CaZn4Al2 (space group I4/mmm, #139), cadmium incorporated on the aluminum sublattice (Cd_Al), substitution level 1/8 | r2SCAN | lattice constant a 6.807 Å | lattice constant c 5.203 Å | mean distance from the doped site to its 10 nearest neighbours 2.832 Å | change in volume per atom 1.211 %
TlSnCl3 (space group R3c), Se substituting for Cl, 1 in 18 | HSE06 | calculated widest gap near the Fermi level 1.417 eV | calculated gap between filled and empty levels 0.000 eV
ordered In0.5Ga0.5S (space group P6_3mc, #186), sheet, N = 3 layers | vdW-DF-cx (remark: doubtful) | ionization energy 6.2 eV
Pd3Zn2O8 (space group C2/m) | HSE06 | shortest distance between two atoms 1.950 Å
Ta2Mo2CN (space group P-3m1, #164), (10-10) surface plane, film thickness 13.4 Å | HSE03+SOC (remark: doubtful: it includes the strain energy of another functional's geometry) | surface energy 3.2 J/m²
CaNi4Ge6 (space group I-42m, #121), (001) surface plane, film thickness 4.4 Å | r2SCAN | surface energy 1.1 J/m²
In4Bi3Sb (space group P-43m, #215) | PBEsol | volume 37 Å³ per atom
Hf2CuGe2 (space group C2/m, #12), (010) surface plane, film thickness 5.7 Å | PBEsol | surface energy 2.1 J/m²
FeAsSe (space group P21/c), (010) surface, 8.7 Å film | r²SCAN+rVV10 | work function 4.8 eV
FeCo3Ga2 (space group P4/mmm, #123), (110) surface plane, film thickness 4.0 Å | r2SCAN | magnetic moment 1.3 μB per atom
Nb12Al3Sn (space group Pmmm, #47) | OFR2 | density of states within about 0.4 eV of the Fermi level 1.182 states/eV per atom
Bi3SbO2S4 (space group Cm, #8) | SevenNet-0 (machine-learned potential) | highest zone-centre vibration of the computed cell 553.8 cm⁻¹ | energy of mixing from Bi2OS2 and Sb2OS2 in the C2/m structure 22.94 meV/atom
RuAsS (space group P21) | PET-OMAD-S (machine-learned potential) | volume 16 Å³ per atom
ordered HfTaSe3.5Te0.5 (space group Pm, #6), neutral selenium vacancy (V_Se) (site 3 of 7), 24-atom host supercell | r²SCAN+D3(BJ) | density of states within about 0.4 eV of the Fermi level 0.284 states/eV per atom
LuOBr (space group R-3m, #166), sheet, 1-layer | r²SCAN+D3(BJ) | electron affinity 3.2 eV
InTaOBr4 (space group C2), sheet, 1 layer | HSE06 (remark: doubtful: it includes the strain energy of another functional's geometry) | formation energy -1.4 eV per atom